Calculated properties

* SrPtCuAs2(100) surface (P4/nmm), 6.5 Å film: PBEsol DOS within ~0.2 eV of EF 0.606 states/eV per atom
* ZnIn2S2Se2 (P1), P substituting for Se (site 2 of 2), 1 in 10: DD-RSH-CAM calculated maximum gap around the Fermi energy 1.877 eV, calculated ε(lowest unoccupied) − ε(highest occupied) 1.877 eV, total spin magnetic moment of the cell 1 μ_B, maximum spin magnetic moment on a single atom 0.482 μ_B
* ScZrTe(100) surface (P4/nmm), 12.2 Å film: HISS calculated E_gap 0.0 eV
* TiWCr2N2 (P4mm): HSE12+SOC DOS within ~0.2 eV of EF 0.301 states/eV per atom
* TaMnNi6 (P4/mmm): PBEsol ΔHf -0.2 eV atom⁻¹
* SrLaAuSTe2 (Cmcm): r2SCAN+SOC mh* (harmonic average over directions) 0.361 m_e
* ZrAg2(100) surface (I4/mmm), 5.3 Å film: PBEsol surface energy 1.7 J/m^2
* Ti8N3O (C2/m), neutral interstitial nitrogen, 36-atom cell: LDA DOS within ~0.4 eV of EF 0.649 states/eV per atom
* Ga5N2P3(100) surface (Imm2), 3.6 Å film: HSE06 surface energy 0.6 J/m^2
* Hf2TiC2 (C2/m), (001) surface, 17.6 Å film: HSE06 DOS within ~0.2 eV of EF 0.306 states/eV per atom
* AlB7P6As2 (P3m1), neutral P vacancy (site 3 of 6), 48-atom cell: GFN1-xTB (tight binding) DOS within ~0.4 eV of EF 0.187 states/eV per atom
* SrCF(010) surface (C2/m), 8.1 Å film: r2SCAN+rVV10 ionization energy 4.8 eV